{"formula": "PdSSe", "sg": "Pca21, No. 29", "xc": "r2SCAN+rVV10", "formation energy [eV per atom]": -0.3}
{"formula": "Li2O4TiZn", "sg": "P2/m, No. 10", "xc": "HSE", "volume [Å³ per atom]": 9}